Computed values

According to HISS, Ta2VO6 [P42/mnm] (remark: not the ground state) has a net magnetization of 0.33 μB/atom.